Sn2Cu3Ag3 in Pm, +2% uniaxial strain along [100]
functional: DFT-PBE
cell volume per atom: 17.2 Å³ per atom

Sn3Cd3Ba2Li2 in Cm
functional: PET-OMAD-S (machine-learned potential)
remark: without LO-TO splitting
highest-frequency Γ mode without LO–TO splitting: 392 1/cm

pyrite-type MgTe2 in Pa-3, -1.5% biaxial strain in the (111) plane
functional: DFT-r2SCAN
remark: doubtful
hole effective mass (harmonic mean over directions): 0.571 m0

Cr3KO8 in C2/m, +1% uniaxial strain along [001]
functional: CHGNet 0.3.0 (machine-learned potential)
energy relative to the unstrained structure: 0.127 meV per atom
uniaxial stress (tension positive): 0.284 GPa

Mg2PBr in P-6m2, +1.5% shear strain between [1-100] and [11-20]
functional: DFT (LDA)
computed smallest valence-to-conduction band gap at the same k-point: 0.613 eV

LaScMn2O6 in P-3m1
functional: DFT-PBEsol
largest atomic spin magnetic moment: 3.622 μ_B

H2MnFeO4 in Pmc21
functional: DFT-PBEsol
cell volume per atom: 8.0 Å³ per atom

NbTaK2O6 in R3m, at 6 GPa
functional: DFT-PBEsol
electron effective mass m*: 0.38 m0